First-principles data

F on O's site next to a vacancy of O in hexagonal La2O3 in P-3m1 (charge -2, spin 3/2, on the O site with 6 La at a mean 2.73 Å and the O site with 4 La at a mean 2.39 Å, about Cs symmetry, nucleus: La with 6 O at 2.31 to 2.73 Å and 1 F at 2.96 Å, 3.83 Å from the atom with the most spin) was studied in DD-PBE0 on HSE06 geometries (remark: hardly checked against measurements for such a metal; the ground state is unsure; the orbital term is left out, and may be large; the isotropic part lacks core polarization), where its isotropic hyperfine constant a_iso of ¹³⁹La equals 79.8 MHz and its axial component T of the ¹³⁹La A-tensor (A∥ = a_iso + 2T) equals 8.73 MHz.